Simulation summary

* MgRuP2 in R3m, at 4 GPa: PBE a-axis lattice constant 3.769 Å, length of lattice vector c 19.43 Å, crystallographic density Dx 3.905 g/cm³, average nearest-neighbor distance ⟨dNN⟩ 2.296 Å, shortest P–neighbor distance in the first coordination shell 2.228 Å, distance from P to its farthest first-shell neighbor 2.496 Å
* PdCoRu2Si8 in #160, at 6 GPa: PBEsol a-axis lattice constant 3.739 Å, length of lattice vector c 41.41 Å, crystallographic density Dx 5.883 g/cm³, average nearest-neighbor distance ⟨dNN⟩ 2.349 Å, shortest Si–neighbor distance in the first coordination shell 2.211 Å, distance from Si to its farthest first-shell neighbor 2.694 Å
* LaYCo4P4 in C2/m, no spin: PBE a-axis lattice constant 10.38 Å, b 3.874 Å, length of lattice vector c 7.755 Å, crystallographic density Dx 6.746 g/cm³, average nearest-neighbor distance ⟨dNN⟩ 2.385 Å
* NbHf2TiO8 in #3, -0.75% uniaxial strain along [010]: PBEsol a-axis lattice constant 5.579 Å, b 5.517 Å, length of lattice vector c 5.778 Å, crystallographic density Dx 6.662 g/cm³, average nearest-neighbor distance ⟨dNN⟩ 1.991 Å, shortest O–neighbor distance in the first coordination shell 1.964 Å
* Ga4PAs2Sb in P1: PBEsol a-axis lattice constant 4.041 Å, b 7.002 Å, length of lattice vector c 7.014 Å, crystallographic density Dx 5.160 g/cm³, average nearest-neighbor distance ⟨dNN⟩ 2.424 Å
* B3PSb2 in #156, +2% biaxial strain in the (0001) plane: PBEsol a-axis lattice constant 3.615 Å, length of lattice vector c 8.652 Å, crystallographic density Dx 5.204 g/cm³, average nearest-neighbor distance ⟨dNN⟩ 2.123 Å, shortest B–neighbor distance in the first coordination shell 1.937 Å, distance from B to its farthest first-shell neighbor 2.282 Å
* InGaSSe, sheet: PBEsol a-axis lattice constant 3.790 Å, average nearest-neighbor distance ⟨dNN⟩ 2.493 Å, thickness excluding van der Waals radii 4.993 Å
* Ta3Al5 in Pmmm: r²SCAN a-axis lattice constant 3.856 Å, b 4.051 Å, length of lattice vector c 8.246 Å, crystallographic density Dx 8.737 g/cm³, average nearest-neighbor distance ⟨dNN⟩ 2.758 Å
* Mn2Ni2SrO8 in #148: PBE+U a-axis lattice constant 5.006 Å, length of lattice vector c 21.59 Å
* NiCoCu2O4 in #15: PBE+U a-axis lattice constant 8.089 Å, b 9.792 Å, length of lattice vector c 5.724 Å, conventional unit cell angle β 134.9 degrees
* CdCsF2I in #47, +1% biaxial strain in the (001) plane: PBE a-axis lattice constant 4.134 Å, b 4.477 Å, length of lattice vector c 15.16 Å, crystallographic density Dx 4.856 g/cm³, average nearest-neighbor distance ⟨dNN⟩ 2.674 Å, shortest F–neighbor distance in the first coordination shell 2.294 Å
* Zr3HfO8 in #121: PBEsol a-axis lattice constant 5.060 Å, length of lattice vector c 10.33 Å, crystallographic density Dx 7.284 g/cm³, average nearest-neighbor distance ⟨dNN⟩ 2.068 Å